the reaction Al(CH3)2Cl* → Al(CH3)2* + Cl* on Al-terminated RuAl(100) precovered with 2.5 Me-amd per nm², 1.61 nm² cell, Me-amd: N,N'-dimethylacetamidinate by RPBE//rev-vdW-DF2 (remark: the saddle has no imaginary mode on a rigid slab; the layer rearranges into a higher form than its reference, and a lower one may exist; the reactant is unbound in this method, so this means little) => forward barrier Ea,fwd, referenced to the adsorbed reactant 0.37 eV
reaction Co(acac)2* → Co(CH3C(O)CHC(CH2)O)(acac)* + H* on Si-terminated CoSi2(111) precovered with 2.7 acac per nm², 1.49 nm² cell, acac: acetylacetonate by r²SCAN+rVV10//rev-vdW-DF2 (remark: the same calculation in rev-vdW-DF2 missed its lab check on clean surfaces' barriers; an adsorbed state may be short-lived; the barrier may be far too high, as the path may not begin at the reactant's lowest pose; the surface itself rearranges; the layer rearranges into a higher form than its reference, and a lower one may exist; the search may have missed a lower arrangement of the layer; may be bound too weakly, as this method favours another spin) => forward barrier Ea,fwd, referenced to the adsorbed reactant 1.90 eV
*Mo(CO)₃ → *Mo(CO)₂ + *CO on the Si-terminated (110) facet of Mo₅Si₃ by rev-vdW-DF2 (remark: this method missed its lab check; the saddle has no imaginary mode on a rigid slab; the barrier may be too low, as DFT didn't follow the whole path) => forward barrier Ea,fwd, referenced to the adsorbed reactant 1.67 eV
the reaction Al(N(CH3)2)2* → Al(N(CH3)2)* + N(CH3)2* on Al-terminated NiAl(100) by rev-vdW-DF2 (remark: this method missed its lab check) => forward barrier Ea,fwd, referenced to the adsorbed reactant 0.84 eV
reaction Al(N(CH3)2)Br2* → Al(N(CH3)2)Br* + Br* on Al-terminated D023-ZrAl3(110) by RPBE//rev-vdW-DF2 => forward barrier Ea,fwd, referenced to the adsorbed reactant 0.05 eV, energy of the activated complex relative to the reactant in the gas phase -1.47 eV
elementary step CH₃CH₂OH* → CH₂CH₂OH* + H* on CH₂CHCH₂-covered Rh(111) with 3.0 preadsorbed CH₂CHCH₂ per nm², surface cell area 1.01 nm² by optB88-vdW//rev-vdW-DF2 (remark: the same calculation in rev-vdW-DF2 missed its lab check on clean surfaces' barriers) => forward barrier Ea,fwd, referenced to the adsorbed reactant 1.02 eV, reverse barrier referenced to the products adsorbed separately 0.68 eV
the reaction Mo(N(CH3)2)4* → Mo(CH3NCH2)(N(CH3)2)3* + H* on Mo(321) precovered with 10.8 NH per nm², 1.67 nm² cell by r²SCAN+rVV10//rev-vdW-DF2 (remark: the same calculation in rev-vdW-DF2 missed its lab check on clean surfaces' barriers) => forward barrier Ea,fwd, referenced to the adsorbed reactant 0.85 eV, energy of the activated complex relative to the reactant in the gas phase 0.02 eV
reaction Hf(N(CH3)2)CpN* → HfCpN* + N(CH3)2* on Hf/N-terminated HfN(100) by r²SCAN+rVV10//rev-vdW-DF2 (remark: the same calculation in rev-vdW-DF2 missed its lab check) => forward barrier Ea,fwd, referenced to the adsorbed reactant 1.34 eV
cyclo[C(CH₂CH₃)CH₂CH₂CH₂CH₂]_ads → cyclo[C(CH₂CH₃)CH₂CH₂CH₂CH]_ads + H_ads at the iridium (100) surface by RPBE//rev-vdW-DF2 => forward barrier Ea,fwd, referenced to the adsorbed reactant 0.25 eV
elementary step *SiBrI₃ → *SiBrI₂ + *I on tetragonal-phase MoSi₂(110) with mixed Mo/Si termination by rev-vdW-DF2 (remark: this method missed its lab check; the barrier may be too low, as DFT didn't follow the whole path) => forward barrier Ea,fwd, referenced to the adsorbed reactant 0.31 eV, energy of the activated complex relative to the reactant in the gas phase -2.88 eV
the reaction (CH3)2NNH2* → CH3N(CH2)NH2* + H* on Ru(0001) precovered with 2.9 PF3 per nm², 1.02 nm² cell by optB88-vdW//rev-vdW-DF2 (remark: the same calculation in rev-vdW-DF2 missed its lab check on clean surfaces' barriers) => forward barrier Ea,fwd, referenced to the adsorbed reactant 0.82 eV, difference in gas-referenced transition-state energy between the covered and clean surfaces (covered − clean) -0.26 eV
the reaction Si3H8* → SiH3SiH2SiH2* + H* on Si-terminated Mo3Si(110) precovered with 3.7 PF3 per nm², 1.35 nm² cell by r²SCAN+rVV10//rev-vdW-DF2 (remark: the same calculation in rev-vdW-DF2 missed its lab check on clean surfaces' barriers; the layer rearranges into a higher form than its reference, and a lower one may exist) => forward barrier Ea,fwd, referenced to the adsorbed reactant 0.14 eV, reverse barrier referenced to the products adsorbed separately 0.37 eV, energy of the activated complex relative to the reactant in the gas phase -1.43 eV, difference in gas-referenced transition-state energy between the covered and clean surfaces (covered − clean) 0.63 eV
C₂H₅* → C₂H₄* + H* step on a θ-CuAl₂(101) slab with mixed Al/Cu termination by optB88-vdW//rev-vdW-DF2 (remark: the same calculation in rev-vdW-DF2 missed its lab check) => forward barrier Ea,fwd, referenced to the adsorbed reactant 1.39 eV
SiH₃F* dissociation to SiH₂F* + H* over Si-terminated HfSi(210) (lattice constants b < c < a) by rev-vdW-DF2 (remark: this method missed its lab check) => forward barrier Ea,fwd, referenced to the adsorbed reactant 0.28 eV, energy of the activated complex relative to the reactant in the gas phase -1.13 eV
reaction Co(iPr-dad)2* → Co(iPr-dad)* + iPr-dad* on Co/Si-terminated CoSi(100) precovered with 0.6 iPr-dad per nm², 1.56 nm² cell, iPr-dad: 1,4-diisopropyl-1,4-diazabutadiene by optB88-vdW//rev-vdW-DF2 (remark: the same calculation in rev-vdW-DF2 missed its lab check on clean surfaces' barriers; close to its periodic image, so may depend on the cell's size; a lower path may have been missed; only an estimate, as no saddle converged) => forward barrier Ea,fwd, referenced to the adsorbed reactant 1.89 eV
formation of CHC* and H* from adsorbed C₂H₂ on (010)-oriented ScSi with Sc/Si surface termination (Miller indices for c < a < b) by rev-vdW-DF2 (remark: this method missed its lab check) => forward barrier Ea,fwd, referenced to the adsorbed reactant 0.97 eV, energy of the activated complex relative to the reactant in the gas phase -1.13 eV
reaction AlH(N(CH3)2)* → AlH* + N(CH3)2* on Al/Cu-terminated η2-CuAl(001) (axes b < c < a) by optB88-vdW//rev-vdW-DF2 (remark: the same calculation in rev-vdW-DF2 missed its lab check) => forward barrier Ea,fwd, referenced to the adsorbed reactant 1.02 eV
reaction IrCl(CO)₃* → IrCl(CO)₂* + CO* on the Al/Ir termination of IrAl(110) precovered by CH₃CH(CH₂)CH₃ at 2.0 per nm², surface cell area 1.02 nm² by RPBE//rev-vdW-DF2 (remark: a bond is so stretched that an adsorbate may be little more than its pieces; an adsorbed state may be short-lived; it may split as it lands; further bonds break past the saddle) => forward barrier Ea,fwd, referenced to the adsorbed reactant 0.43 eV
the reaction SiH2I2* → SiHI2* + H* on Si-terminated TaSi2(10-12) precovered with 9.2 Cl per nm², 1.53 nm² cell by rev-vdW-DF2 (remark: this method missed its lab check on clean surfaces' barriers; the surface itself rearranges; the layer rearranges into a lower form than its reference; it may split as it lands; the layer has a lower arrangement that the search missed; counts from the reactant's rearranged layer; the top may be too high, as its layer is in a higher form than the reactant's; may include a further rebuilding of the surface; the layer is metastable) => forward barrier Ea,fwd, referenced to the adsorbed reactant 1.96 eV
Cl elimination from adsorbed SiH₂Cl₂ to adsorbed SiH₂Cl on Si-terminated IrSi(011) (lattice axes b < a < c) carrying 7.6 preadsorbed Si/nm², surface cell area 1.57 nm² by rev-vdW-DF2 (remark: this method missed its lab check on clean surfaces' barriers) => forward barrier Ea,fwd, referenced to the adsorbed reactant 0.46 eV, energy of the activated complex relative to the reactant in the gas phase 0.02 eV
the reaction AlClF2* → AlF2* + Cl* on Al-terminated Ni2Al3(10-11) by r²SCAN+rVV10//rev-vdW-DF2 (remark: the same calculation in rev-vdW-DF2 missed its lab check) => forward barrier Ea,fwd, referenced to the adsorbed reactant 0.56 eV, energy of the activated complex relative to the reactant in the gas phase -2.25 eV
decomposition of surface-bound CH₃CH₂OH to surface-bound CH₃CHOH and hydrogen adatom on Pt(111) by RPBE//rev-vdW-DF2 (remark: the reactant is unbound in this method, so this means little) => forward barrier Ea,fwd, referenced to the adsorbed reactant 0.63 eV
surface step H₂* → 2 H* over Al-terminated Al₃Ta(110) carrying 8.6 Cl per nm², surface cell area 1.4 nm² by r²SCAN+rVV10//rev-vdW-DF2 (remark: the same calculation in rev-vdW-DF2 missed its lab check on clean surfaces' barriers; the surface itself rearranges; the layer has a lower arrangement that the search missed; may include a further rebuilding of the surface; the saddle is mainly another motion than the bond's breaking) => forward barrier Ea,fwd, referenced to the adsorbed reactant 0.75 eV
reaction Ta(cyclo[CCHCHCHCH])(Cp)* → Ta(Cp)* + cyclo[CCHCHCHCH]* on N-terminated ε-TaN(10-11) by rev-vdW-DF2 (remark: this method missed its lab check; an adsorbate's ring lies on the surface, and has nearly left its metal; a much lower path may exist) => forward barrier Ea,fwd, referenced to the adsorbed reactant 1.69 eV
the reaction Ti(CH3)Cl3* → Ti(CH3)Cl2* + Cl* on Al-terminated Al3Ti(110) precovered with 7.1 CH3 per nm², 1.4 nm² cell by r²SCAN+rVV10//rev-vdW-DF2 (remark: the same calculation in rev-vdW-DF2 missed its lab check on clean surfaces' barriers; an adsorbed state may be short-lived; the layer has a lower arrangement that the search missed; the surface itself rearranges; the layer rearranges into a higher form than its reference, and a lower one may exist; the search may have missed a lower arrangement of the layer; the layer is metastable; a lower path may have been missed; only an estimate, as no saddle converged) => forward barrier Ea,fwd, referenced to the adsorbed reactant 1.66 eV
dissociation of SiN(C(CH₃)(NCH₃))(CH₃)* into Me-amd* and Si* on the Co(0001) surface, Me-amd: N,N'-dimethylacetamidinate by RPBE//rev-vdW-DF2 => forward barrier Ea,fwd, referenced to the adsorbed reactant 0.77 eV
reaction Ni(dmap)2* → Ni(dmap)* + dmap* on Ni/Si-terminated NiSi(111) precovered with 1.3 dmap per nm², 1.54 nm² cell, dmap: 1-dimethylamino-2-propoxide by RPBE//rev-vdW-DF2 (remark: an earlier saddle may be higher) => forward barrier Ea,fwd, referenced to the adsorbed reactant 0.52 eV, energy of the activated complex relative to the reactant in the gas phase -1.65 eV, difference in gas-referenced transition-state energy between the covered and clean surfaces (covered − clean) 0.91 eV
Rh(CH₂CHCH₂)(CO)₂(ad) → Rh(CH₂CHCH₂)(CO)(ad) + CO(ad) on RhSi(011) (MnP prototype, axis lengths b < a < c, Si-terminated) with Si precoverage 12.6 nm⁻², surface cell area 1.58 nm² by r²SCAN+rVV10//rev-vdW-DF2 (remark: the same calculation in rev-vdW-DF2 missed its lab check on clean surfaces' barriers; an adsorbed state may be short-lived; the barrier may be too high, as the path starts above the reactants' lowest state; the search may have missed a lower arrangement of the layer) => forward barrier Ea,fwd, referenced to the adsorbed reactant 0.86 eV